Calculated properties

At the r2SCAN+rVV10 level, Mo(CO)6 adsorbed on amorphous SiO₂ with a surface F density of 4.1 nm⁻² (1.45 nm² periodic slab model) (remark: one patch of a glass that a learned potential made; the slab has a lower form) shows a change in the cell's dipole moment on adsorption (positive if its positive end points outward) of 0.04 e Å, a zero-point correction to the adsorption energy of 0.02 eV and a harmonic entropy of adsorption (250 °C, 1 bar) of -177 J/(mol K).